Simulation summary

Fe3 Pd1 Ti4 (space group #123), neutral Fe vacancy (VFe) (site 3 of 3), 32-atom cell / r²SCAN (remark: doubtful) / mean outward shift of the defect site's first shell of neighbours: -0.037 Å / largest shift of a host atom: 0.038 Å
Hf1 Mn3 Pt12 (space group #123), neutral Pt vacancy (VPt) (site 2 of 5), 32-atom cell / r²SCAN / mean outward shift of the defect site's first shell of neighbours: -0.035 Å / largest shift of a host atom: 0.054 Å
Sn3 Sr2 Zn6 (space group #157), neutral Sr antisite on the Sn site (SrSn), 33-atom cell / PBEsol / mean outward shift of the defect site's first shell of neighbours: 0.161 Å / largest shift of a host atom: 2.137 Å
Cu2 Ir1 Mg3 (space group #164), neutral Cu antisite on the Mg site (CuMg) (next to 5 Cu and 3 Ir), 48-atom cell / r²SCAN / mean outward shift of the defect site's first shell of neighbours: -0.132 Å / largest shift of a host atom: 0.331 Å